Simulation summary

When an O vacancy near the interface of SiO2 on GaN(1-100) (3.9 Å into the amorphous SiO2 from interface 1, at a site bonded to 2 Si) is calculated with hybrid DFT (HSE06) (remark: one site in one model; this method missed its lab check), the effective U for charge state +1 is -1.12 eV.
When zinc blende Zn0.67Mg0.33O with Ce on 2.08% of the cation sites and compensating vacancies on 2.08% of the cation sites (stress-free, one quasi-random Zn30Mg16CeO48 cell) is calculated with DFT (r2SCAN) (remark: not checked against measurements), the ΔE relative to wurtzite is 31.0 meV per formula unit.